First-principles data

SnSi13 in I-4m2 was studied in HSE06 hybrid DFT, where its calculated widest gap near the Fermi level equals 0.879 eV and its calculated gap between filled and empty levels equals 0.879 eV.

Within HSE06 hybrid DFT, the Nb(Cr) defect in chromyl fluoride in P21/c (1 in 8) (remark: doubtful: this method may have relaxed the cell to another structure than the given one) is found to have a calculated widest gap near the Fermi level of 3.485 eV and a calculated gap between filled and empty levels of 3.485 eV.

Within DD-PBE0+SOC, the S(Se) defect (2-fold site) in Ga5P3Se3 in Pm (1 in 9) is found to have a calculated widest gap near the Fermi level of 1.613 eV and a calculated gap between filled and empty levels of 1.613 eV.

Rb2CdPb in Cmcm was studied in HSE06 hybrid DFT, where its calculated widest gap near the Fermi level equals 0.480 eV and its calculated gap between filled and empty levels equals 0.480 eV.

Within HSE06 hybrid DFT, the Sr(Pb) defect (site 1 of 2) in Pb2VO2F5 in P-1 (1 in 8) is found to have a calculated widest gap near the Fermi level of 4.265 eV and a calculated gap between filled and empty levels of 4.265 eV.

KAg2VO4 in I-42m was studied in DD-RSH-CAM, where its calculated widest gap near the Fermi level equals 3.737 eV and its calculated gap between filled and empty levels equals 3.737 eV.

The W(In) defect in tetragonal silver indium selenide (1 in 8) was studied in LC-ωPBE (remark: doubtful), where its calculated widest gap near the Fermi level equals 4.868 eV, its net spin moment of the cell equals 1 μB and its largest spin moment on one atom equals 0.697 μB. Measurements on undoped AgInSe2 (I-42d) find a band gap of 1.2 eV.

Within DFT-LDA, Pb8S4Se3Te in P-1 is found to have a calculated widest gap near the Fermi level of 0.398 eV and a calculated gap between filled and empty levels of 0.398 eV.

Within BLYP, ordered Mg0.5Hg0.5Se in P1 is found to have a calculated widest gap near the Fermi level of 1.093 eV and a calculated gap between filled and empty levels of 1.093 eV.

Within HSE06 hybrid DFT, Sr4As2Te in I41/amd is found to have a calculated widest gap near the Fermi level of 1.869 eV and a calculated gap between filled and empty levels of 1.869 eV.

The V(Si)^× defect (site 3 of 3) in ordered Ge0.75Si0.25 in P3 (72-atom cell) was studied in HSE06 hybrid DFT, where its calculated widest gap near the Fermi level equals 0.262 eV.

Within r2SCAN0, the V(Te)^× defect (site 3 of 4) in MgCd5S2Te4 in Cm (24-atom cell) is found to have a calculated widest gap near the Fermi level of 2.279 eV and a calculated gap between filled and empty levels of 2.279 eV.

Within HSE06 hybrid DFT, Ge substituting for In in InAl4Te7 in Pmn21 (1 in 4) is found to have a calculated widest gap near the Fermi level of 1.335 eV and a calculated gap between filled and empty levels of 0.000 eV.

copper(I) nitrate in R-3c was studied in r2SCAN meta-GGA, where its calculated widest gap near the Fermi level equals 0.434 eV and its calculated gap between filled and empty levels equals 0.434 eV.

The V(O)^× defect (site 4 of 4) in MgCd3Zn2O6 in R3 (24-atom cell) was studied in HSE03, where its calculated widest gap near the Fermi level equals 1.408 eV and its calculated gap between filled and empty levels equals 1.408 eV.

Bi substituting for Ni in H2NiC2N4 in Pnnm (1 in 4) was studied in DD-RSH-CAM (remark: doubtful), where its calculated widest gap near the Fermi level equals 2.491 eV.

The Bi(Te) defect (next to 3 Pb and 3 Sn) in MgPb3Sn2Te6 in P-1 (1 in 18) was studied in DFT (PBEsol), where its calculated widest gap near the Fermi level equals 0.324 eV and its calculated gap between filled and empty levels equals 0.000 eV.

Within r2SCAN meta-GGA, the Hf(i)^× defect in ordered Hf0.25Zr0.75O2 in I-42m (24-atom cell) is found to have a calculated widest gap near the Fermi level of 1.985 eV and a calculated gap between filled and empty levels of 0.592 eV.

Within DFT (PBEsol), CdHg2Zn3Te6 in Cm is found to have a calculated widest gap near the Fermi level of 0.317 eV and a calculated gap between filled and empty levels of 0.317 eV.

MgZn3Si2O8 in C2 was studied in HSE06 hybrid DFT, where its calculated widest gap near the Fermi level equals 4.964 eV and its calculated gap between filled and empty levels equals 4.964 eV.

The V(O)^× defect (site 1 of 5) in Li2UMo2O10 in P-1 (30-atom cell) was studied in HSEsol, where its calculated widest gap near the Fermi level equals 2.474 eV and its calculated gap between filled and empty levels equals 2.185 eV.

The Zn(Cu) defect in YScCu2O4 in P-3m1 (1 in 8) was studied in HSE06 hybrid DFT, where its calculated widest gap near the Fermi level equals 2.231 eV, its calculated gap between filled and empty levels equals 0.444 eV, its net spin moment of the cell equals 1 μB and its largest spin moment on one atom equals 0.189 μB.

Within evGW0@r2SCAN, the Cd(S) defect (site 1 of 2) in sulfur in P3221 (11.1% Cd) is found to have a calculated widest gap near the Fermi level of 2.087 eV and a calculated gap between filled and empty levels of 2.087 eV. When undoped S (Fddd) is measured, the band gap is 2.5 eV.

Cd3ZnS2Te2 in Pmm2 was studied in MS1, where its calculated widest gap near the Fermi level equals 0.839 eV and its calculated gap between filled and empty levels equals 0.839 eV.